Simulation summary

orthorhombic PbTi5 (Cmmm, No. 65); LDA (remark: doubtful: it includes the strain energy of another functional's geometry); formation enthalpy: -0.05 eV atom⁻¹
tetragonal BiBaSr (I4/mmm, No. 139), using the SrBaSb cell parameters; LAK; density of states within about 0.2 eV of the Fermi energy: 0.347 states/eV per atom
tetragonal AlB4N5 (I-4, No. 82); SevenNet-l3i5 (machine-learned potential); second-order elastic constant C44: 233.8 GPa; Voigt-Reuss-Hill Poisson ratio ν_VRH: 0.235; hardness (Vickers, empirical estimate): 28.57 GPa; longitudinal sound velocity vl (polycrystalline): 12.62 km s⁻¹; vt (polycrystal): 7.425 km s⁻¹; θD from elastic constants: 1294 K
hexagonal CuGdO2 (P63/mmc, No. 194); HSE06; net magnetic moment μ: 1.75 μB/atom